{"formula": "NiPdTe", "sg": "Pnma", "case": "relaxed using the r2SCAN functional, b the shortest axis and a the longest", "xc": "r2SCAN + Boltzmann transport with a constant relaxation time", "remark": "this method missed its lab check on Hall coefficients for a constant mean free path", "ordinary Hall effect (OHE) coefficient in a weak a-axis magnetic field at 295 K (negative for electrons) [×10⁻¹⁰ m³/C]": -0.389, "ordinary low-field Hall coefficient RH for B ∥ b at 295 K (negative for electrons) [×10⁻¹⁰ m³/C]": -3.83, "normal Hall coefficient at 295 K in a weak magnetic field parallel to c (negative for n-type conduction) [×10⁻¹⁰ m³/C]": 4.32, "directionally averaged low-field Hall coefficient R0 at T = 295 K [×10⁻¹⁰ m³/C]": 0.033}
{"formula": "aqueous complexation of [Pb(NH₃)(H₂O)₅]²⁺ by NH₃ yielding [Pb(NH₃)₂(H₂O)₂]²⁺ + 3 H₂O", "xc": "ωB97M-V/SMD//B3LYP-D4 with no outer waters", "remark": "this method missed its lab check; the method's mean absolute error on like measurements is 8.1 log units", "log10 K_assoc at T = 25 °C": 5.0, "standard-state reaction Gibbs free energy (25 °C) [kJ/mol]": -28.7}
{"formula": "antipolar o-ZrO₂ (Pbca) with 9.38% Mn cation substitution compensated by 4.69% vacancies on the O sublattice", "case": "0 GPa, Zr₂₉Mn₃O₆₁ quasirandom supercell, single configuration", "xc": "GGA-PBEsol", "remark": "not checked against measurements", "min(apc, bpc, cpc) [Å]": 5.049, "intermediate-length cell edge in the pseudocubic setting [Å]": 5.115, "maximum pseudocubic lattice parameter [Å]": 5.182}
{"formula": "Hf(NMe2)4 adsorbed on hydroxylated wurtzite ZnO(10-10), with 3.0 terminal OH, 3.0 bridging OH and 3.0 H2O per nm²", "case": "coverage 0.75 per nm², reacted: HfC8H25N4 (with H from the surface, on O)", "xc": "RPBE-D3//r2SCAN+rVV10", "remark": "not checked against measurements; other products may be lower", "energy change on reactive adsorption of the gas-phase molecule (negative if exothermic) [eV]": -2.28}
{"formula": "zirconium(IV) oxide (ZrO₂)", "sg": "P4₂/nmc", "case": "vanadium atom occupying a Zr lattice site", "xc": "HSE", "shortest V–O separation, defect charge +1 [Å]": 1.73, "V off-site displacement, q = +1 [Å]": 0.00, "shortest V–O separation, defect charge 0 [Å]": 1.83, "V off-site displacement, q = 0 [Å]": 0.03, "shortest V–O separation, defect charge -1 [Å]": 1.98, "V off-site displacement, q = -1 [Å]": 0.01}
{"formula": "MoO₂(CH₃)Br* fragmentation step giving MoO₂Br* + CH₃* on an Mo(110) slab", "xc": "optB88-vdW//rev-vdW-DF2", "remark": "the same calculation in rev-vdW-DF2 missed its lab check", "activation energy (Ea) relative to the adsorbed reactant state [eV]": 0.34}
{"formula": "bare a-InGaZnO₄ surface", "case": "O atom (bonded to Ru) of intact adsorbed RuO4, 0.86 nm⁻² coverage", "xc": "r2SCAN ΔSCF on r2SCAN+rVV10 geometries", "remark": "its lab check passed, but had no case like this; one small patch, and a learned potential made the glass", "initial-state O 1s chemical shift referenced to the substrate signal [eV]": 2.63}
{"formula": "wurtzite AlN alloyed with Ca and Si at 16.7% and 16.7% of the cation sites, respectively", "case": "(0001) layer biaxially strained by +3%, one Al₃₂Ca₈Si₈N₄₈ quasirandom cell, no configurational averaging", "xc": "GGA-PBEsol", "remark": "the same calculation in r2SCAN+rVV10 missed its lab check", "electromechanical coupling coefficient k_t² [%]": 12.9}
{"formula": "amorphous Si₂N₂O slab bearing NH₂ (1.7 nm⁻²), OH (3.4 nm⁻²) and NH (3.4 nm⁻²)", "case": "reaction Mo(CO)6 → Mo(CO)5* + CO, lateral cell area: 1.18 nm²", "xc": "ωB97M-V//r2SCAN+rVV10", "remark": "r2SCAN+rVV10 missed its lab check on barriers; its edge-sharing tetrahedra may be unusually reactive; one patch of a glass that a learned potential made; the slab has a lower form", "transition-state energy relative to the adsorbed state [eV]": 1.22, "transition-state level, with the zero of energy at the separated reactants [eV]": 0.54}
{"formula": "an N dangling bond (backed by three Ga) near the interface of SiO2 on the polar faces of GaN", "case": "1.0 Å into the GaN from interface 2, the N face, (000-1), of GaN against SiO2, total charge 0, reaction: N• + H2 → N-H + H", "xc": "HSE", "remark": "one path at one site in one model; the products have a lower arrangement; not checked against measurements", "relative energy of the final state (zero: separated neutral dangling bond and H₂ gas molecule) [eV]": 0.16}
{"formula": "SiHCl₃ + (CH₃)₃CNH₂ → SiCl₃NHC(CH₃)₃ + H₂ (gas-phase protonolysis)", "xc": "r2SCAN-D4//ωB97X-D3(BJ)", "remark": "the same calculation in ωB97M-V missed its lab check on activation energies", "enthalpy of activation at 298 K (singlet pathway, from separated reactants) [kJ/mol]": 124.7}
{"formula": "VSi2", "sg": "P6222", "case": "(10-11) surface, outer planes as cut: Si2/Si/VSi/V at depths of 0.0/0.6/1.1/1.7 Å", "xc": "r2SCAN+rVV10//rev-vdW-DF2", "remark": "not checked against measurements", "work function Φ [eV]": 5.10, "lab value": "VSi2 (P6222): work function 3.2 eV (298 K)"}
{"formula": "β-Ga2O3", "sg": "C2/m", "case": "As on O's site, charge +2, spin 1/2, on the O site with 3 Ga at a mean 1.91 Å, about C1 symmetry, nucleus: Ga with 4 O at 1.82 to 1.89 Å, 3.06 Å from the atom with the most spin", "xc": "PBEsol on HSE06 geometries", "remark": "this charge is never the stable one", "⁶⁹Ga quadrupolar coupling constant CQ [MHz]": 14.9, "Voronoi spin population of the atom [electrons]": 0.005}
{"formula": "HfO₂:Mg (Pca2₁, 9.38% cation-site substitution, 4.69% of O sites vacant for charge balance)", "case": "0 GPa, Hf₂₉Mg₃O₆₁ quasirandom supercell, single configuration", "xc": "DFT-LDA", "remark": "not checked against measurements", "lattice parameter a [Å]": 5.134, "unit-cell parameter b [Å]": 4.980, "lattice parameter c [Å]": 5.006}
{"formula": "gas-phase EI fragmentation pathway TiH₂ + e⁻ → TiH + H⁺ + 2e⁻", "xc": "CCSD(T)//ωB97X-D3(BJ)", "remark": "not checked against measurements", "thermochemical threshold Eth(0 K) [eV]": 16.39}
{"formula": "free pair of neutral bromine and molybdenum atoms", "case": "lowest-energy electronic solution found, vs. two non-interacting atoms", "xc": "scalar-relativistic LDA", "remark": "not checked against measurements", "pair potential V(r) at r = 0.3 Å [eV]": 9190.4, "pair potential V(r) at r = 0.35 Å [eV]": 6123.8, "pair potential V(r) at r = 0.4 Å [eV]": 4272.6, "pair potential V(r) at r = 0.45 Å [eV]": 3109.2, "pair potential V(r) at r = 0.5 Å [eV]": 2235.3, "pair potential V(r) at r = 0.6 Å [eV]": 1193.9}
{"formula": "V_O–N complex near the a-SiO₂/a-InGaZnO₄ interface, model 2", "case": "depth in a-SiO₂ = 1.8 Å, relative to interface 2", "xc": "HSE", "remark": "one site in one model; not checked against measurements", "detachment energy of nitrogen as a free atom, with the charge state staying at +2 [eV]": 1.36, "detachment energy of nitrogen as a free atom, with the charge state staying at +1 [eV]": 3.62, "detachment energy of nitrogen as a free atom, with the charge state staying at 0 [eV]": 4.20, "energy released on binding a free N atom, with the Fermi level at the valence-band maximum of amorphous InGaZnO₄ [eV]": 1.89, "binding energy Eb referenced to an isolated N atom, positive for a bound state, for the Fermi level at the middle of the amorphous InGaZnO₄ band gap [eV]": 1.54, "energy required to remove the N atom to a free atom, with the Fermi level at the CBM of amorphous InGaZnO₄ [eV]": 4.36}
{"formula": "gaseous Ir(CO)3(NO)", "case": "name: tricarbonyl(nitrosyl)iridium", "xc": "ωB97M-V without VV10//ωB97X-D3(BJ)", "magnitude of the dipole moment [D]": 0.77}
{"formula": "sphalerite-type GaN with Nd occupying 4.17% of the cation sublattice", "case": "0 GPa, Ga₄₆Nd₂N₄₈ quasirandom supercell, single configuration", "xc": "r²SCAN", "remark": "not checked against measurements", "total energy difference with respect to the wurtzite phase [meV per formula unit]": 20.1}
{"formula": "amorphous SiO₂ bearing 4.1 OH groups per square nanometer", "case": "O atom (in a molecule with no bond to the surface; bonded to C; accepting 2 H bonds from O) of intact adsorbed acetic acid, 0.69 nm⁻² coverage", "xc": "HSE06 ΔSCF on r2SCAN+rVV10 geometries", "remark": "its lab check passed, but had no case like this; one small patch, and a learned potential made the glass; the surface is metastable, as it has a lower form", "O 1s BE (vs. E_vac of the adsorbate-free surface, one-point calibration to experiment) [eV]": 538.34, "O 1s BE shift from the substrate signal [eV]": 0.17}
{"formula": "nitrided SiO₂/Si(001)", "case": "O atom (bonded to 2 Si at 1.64 Å with an angle of 133°; 2.9 Å from the defect's centre; 0.2 Å into the amorphous SiO2 from the interface) at a regular Si-Si bond with added F (charge +1; 1.2 Å into the Si from the interface) in a stack", "xc": "HSE06 ΔSCF", "remark": "atoms' shifts narrowly missed their lab check; one small model of the interface", "core-level shift (CLS) of O 1s from its mean binding energy inside the pristine (defect-free) amorphous SiO₂ [eV]": 0.05}
{"formula": "reaction (CH3)2NNH2(g) → N2(g) + 2 CH4(g)", "xc": "r2SCAN+rVV10//rev-vdW-DF2", "remark": "not checked against measurements", "electronic energy change of the reaction, ΔE [eV]": -1.76, "ΔrG at 200 °C, pi = 1 bar for every gas [eV]": -3.32, "ΔrG at 300 °C, pi = 1 bar for every gas [eV]": -3.59, "ΔrG at 400 °C, pi = 1 bar for every gas [eV]": -3.87}
{"formula": "SiH₃I adsorbate on Ni-terminated δ-Ni₂Si(100) (lattice axes b < a < c)", "xc": "r2SCAN+rVV10//rev-vdW-DF2", "remark": "the same calculation in rev-vdW-DF2 missed its lab check", "ΔE_ads (negative for stable adsorption) [eV]": -2.61, "formation energy E_f with respect to gaseous SiH₄, HI and H₂ [eV]": -3.31}
{"formula": "zinc-blende GeSi", "sg": "F-43m", "case": "Pb on Ge's site", "xc": "HSE", "only stable charge state [e]": 0.00}
{"formula": "m-hafnium(IV) oxide", "case": "(Hᵢ–C_O) defect complex, O sublattice position coordinated by 3 Hf atoms, mean separation 2.08 Å, total spin magnetization 0 μB (charge state +1), 1 μB (charge state 0)", "xc": "r²SCAN", "remark": "it has rearranged away from the named sites; one charge is never the lowest (negative U)", "total mass-weighted distortion ΔQ (+1/0) [amu^½ Å]": 5.79, "largest single-atom relaxation between charge states +1 and 0 [Å]": 0.78}
{"formula": "zincblende cadmium(II) telluride", "case": "Cu_Cd center", "xc": "HSE", "remark": "this method missed its lab check on levels", "zero-phonon line for electron capture in charge state 0 [eV]": 1.33, "lattice reorganization energy λ (e⁻ capture, initial q = 0) [eV]": 0.13, "emission maximum assuming radiative electron capture by a center of charge 0 [eV]": 1.20, "emission FWHM at 300 K for electron capture in charge state 0 [eV]": 0.19}
{"formula": "zincblende gallium(III) antimonide", "case": "P_Ga center", "xc": "r2SCAN+rVV10", "Bader charge on P for defect charge state q = +2 [e]": -0.53, "Bader charge on P for defect charge state q = +1 [e]": -0.46, "Bader charge on P for defect charge state q = 0 [e]": -0.39}
{"formula": "the reaction W((CH3)3CN)2(N(CH3)2)2* → W(CH3C(CH2)(CH3)N)((CH3)3CN)(N(CH3)2)2* + H* on Si-terminated tetragonal WSi2(112)", "xc": "harmonic transition-state theory on optB88-vdW//rev-vdW-DF2", "remark": "the same calculation in rev-vdW-DF2 missed its lab check on barriers", "log10(kf/s⁻¹) at 200 °C": -4.4, "log10(kf/s⁻¹) at 300 °C": -1.4, "log10(kf/s⁻¹) at 400 °C": 0.7, "log10 of the reverse reaction rate per site in s⁻¹ at unit coverages and 300 °C": -9.6, "log10 of the reaction probability per gas-surface collision at 300 °C": -0.4}
{"formula": "bare Ag(111)", "case": "etch step Cl2(g) → 2 Cl (each on 3 Ag) (Cl2 breaking its Cl-Cl bond), 1.15 nm² cell", "xc": "r2SCAN+rVV10", "remark": "not checked against measurements", "product energy with respect to the separated reactants [eV]": -3.99}
{"formula": "Si-N bond breaking by HF(aq) in SiCN modeled as a Si(NH₂)₃-N(CH₃)₂ cluster", "case": "3 added explicit waters, c(etchant) = 1 mol/L, along the associative path", "xc": "PBE0-D3(BJ)/SMD//B3LYP-D4", "remark": "this method missed its lab check; the change with temperature is unreliable; ωB97M-V's Si-N barriers are far below those from measured etch rates", "lg(k/s⁻¹) per bond from Eyring theory at 80 °C and c(etchant) = 1 mol/L": 8.1}
{"formula": "the gas-phase reaction Sn(SiH3)Cl3 → Sn(SiH3)Cl2 + Cl", "xc": "a collision-limit estimate on PBE0-D3(BJ)", "remark": "not checked against measurements", "log10 of the upper limit to the high-pressure-limit rate constant (s⁻¹) at 200 °C": -21.7, "log10 of the upper limit to the high-pressure-limit rate constant (s⁻¹) at 300 °C": -14.8, "log10 of the upper limit to the high-pressure-limit rate constant (s⁻¹) at 400 °C": -10.0}
{"formula": "diamond cubic elemental silicon", "sg": "Fd-3m", "case": "(Oᵢ–Se_Si) defect complex, total magnetic moment 0 μB for q = +2 and 1 μB for q = +1", "xc": "HSE", "remark": "such values missed their lab check", "Franck–Condon relaxation energy in charge state +2 after a vertical transition from charge state +1 [eV]": 0.05, "Huang–Rhys factor for lattice relaxation after the charge-state change +1 → +2, evaluated in charge state +2": 1.6, "effective harmonic phonon energy of the q = +2 potential energy curve in the +2/+1 configuration coordinate diagram [meV]": 28, "Franck–Condon relaxation energy in charge state +1 after a vertical transition from charge state +2 [eV]": 0.04, "Huang–Rhys factor for lattice relaxation after the charge-state change +2 → +1, evaluated in charge state +1": 1.6, "effective harmonic phonon energy of the q = +1 potential energy curve in the +2/+1 configuration coordinate diagram [meV]": 26}